Calculations on Ca(001) on Ga2O3(100) (β-gallia structure) with r2SCAN+rVV10 (remark: this method failed its lab check) yield a separation work of 1.54 J/m^2, a metal–substrate work of adhesion Wa (not exceeding 2σ_metal) of 1.10 J/m^2 and an angle of contact of 0 °.
With r2SCAN with HSE06 band edges, we obtain for CaSi/H-terminated diamond (110) (remark: this method failed its lab check) a Schottky barrier to the conduction band of 4.02 eV and a Schottky barrier to the valence band of 1.27 eV.
With r2SCAN+rVV10, we obtain for TaIr₃ (111)/rhombohedral Al₂O₃ (0001) a shortest interatomic distance across the interface of 2.34 Å and an interfacial dipole of 1.95 eV.
With r2SCAN with HSE06 band edges, we obtain for Ti₃Pt/c-BN (001) (remark: this method failed its lab check) a Schottky barrier to the conduction band of 3.39 eV and a Schottky barrier to the valence band of 2.40 eV.
With r²SCAN, we obtain for Tb/CdZnTe₂ (001) an interfacial energy per unit area (γ_int) of -2.04 J/m^2.
Calculations on Pd₂Ga/α-Ga₂O₃ (0001) with r²SCAN yield an interfacial energy per unit area (γ_int) of 1.64 J/m^2.
Calculations on CuAl₂ (101)/Ca₃BiN (100) with r2SCAN+rVV10 yield a shortest interatomic distance across the interface of 1.82 Å and an interfacial dipole of 2.48 eV.
Calculations on the Zn₀.₅₆₂₅Hg₀.₄₃₇₅Te–Mg₀.₅Zn₀.₅Te heterointerface, strained to MgSe₀.₃₇₅Te₀.₆₂₅ (001) with HSE06 with spin–orbit coupling yield a conduction band offset of Mg0.5Zn0.5Te with respect to Zn0.5625Hg0.4375Te of 0.976 eV, a valence band offset of Zn0.5625Hg0.4375Te with respect to Mg0.5Zn0.5Te of 0.591 eV, a computed Eg(Hg₀.₄₃₇₅Zn₀.₅₆₂₅Te) of 0.844 eV and a computed Eg(Zn₀.₅Mg₀.₅Te) of 2.411 eV.
With r2SCAN+rVV10 with HSE06 band edges, we obtain for TaBO₄ (110)/BeO (10-10) a valence band offset of TaBO₄ with respect to BeO of -2.15 eV and a conduction band offset of TaBO₄ with respect to BeO of -6.45 eV.
Calculations on I41/a BaWO4(001) on F-43m AlP(110) with r2SCAN+rVV10 with HSE06 band edges yield a valence band offset of BaWO₄ with respect to AlP of -3.64 eV and a conduction band offset of BaWO₄ with respect to AlP of 0.31 eV.
Calculations on Al substituting for Si at the type-A CoSi₂(111)/Si(111) interface (1.95 × 10¹⁴ atoms per square centimeter) with r²SCAN (remark: the contact is strongly strained; an idealized interface; this method failed its lab check) yield an E(Si site, interior of Si) − E(main interface site) of 1.45 eV, an energy for Si-site substitution in the sixth atomic plane of Si with respect to the main interfacial site of 1.37 eV, an energy for Si-site substitution in the third atomic layer of Si with respect to the main interfacial site of 1.10 eV, an energy for Si-site substitution in the second atomic layer of Si with respect to the main interfacial site of 0.61 eV, an energy on the substitutional site in the first atomic layer of Si relative to the main interface site of 0.44 eV and a ΔE vs. main interface site (Si site, CoSi₂ atomic layer 1) of 0.00 eV.
Calculations on InP covered by Dy₀.₈Si₀.₂O₁.₆ with r²SCAN (remark: a learned potential made the glass; this method failed its lab check) yield a density of the dielectric of 7.271 g/cm3 and a gate dielectric optical permittivity ε_opt of 3.515.